First-principles data

crystal & space group & method & result \\
\hline
Sc5Ir4Cu & P4/mmm & r2SCAN meta-GGA & mean Bader basin volume V$_{Bader}$ of Sc 9.8 Å3; mean Bader basin volume V$_{Bader}$ of Ir 24.1 Å3; mean Bader basin volume V$_{Bader}$ of Cu 21.0 Å3 \\
NiPdZnGa & F$\bar{4}$3m, no. 216 & r2SCAN meta-GGA & mean Bader basin volume V$_{Bader}$ of Ni 12.5 Å3; mean Bader basin volume V$_{Bader}$ of Pd 16.5 Å3; mean Bader basin volume V$_{Bader}$ of Zn 11.1 Å3; mean Bader basin volume V$_{Bader}$ of Ga 12.1 Å3 \\